HSE12s predicts that Mg₆Pd₂AlGa (Pmm2) (under uniaxial strain of +1% in the [010] direction, other dimensions fixed) has a computed VBM–CBM gap of 0.00 eV.